First-principles data

r2SCAN run on monoclinic Mg4SeTe3 [Pm] finished: average distance from the Mg site to its 4 nearest neighbors = 2.746 Å
r2SCAN run on Cu2MgSiSe2Te2 [C2] finished: average distance from the Mg site to its 4 nearest neighbors = 2.703 Å
r2SCAN run on monoclinic Mg3Zn2STe4 [Cm] finished: average distance from the Mg site to its 4 nearest neighbors = 2.710 Å
r2SCAN run on monoclinic Mg3PCl3 [Pm] finished: average distance from the Mg site to its 4 nearest neighbors = 2.457 Å
r2SCAN run on monoclinic Mg3SSeTe [Cm] finished: average distance from the Mg site to its 4 nearest neighbors = 2.611 Å
r2SCAN run on Mg3ZnS3Te [Pm] finished: average distance from the Mg site to its 4 nearest neighbors = 2.525 Å
r2SCAN run on monoclinic MgGa2S2Te2 [C2] finished: average distance from the Mg site to its 4 nearest neighbors = 2.655 Å
r2SCAN run on Cu2MgSnS2Se2 [C2] finished: average distance from the Mg site to its 4 nearest neighbors = 2.520 Å
r2SCAN run on monoclinic KAgMgS2 [P2/c] finished: average distance from the Mg site to its 4 nearest neighbors = 2.472 Å
HSE06 run on monoclinic MgZn3SSe3 [Cm] finished: average distance from the Mg site to its 4 nearest neighbors = 2.528 Å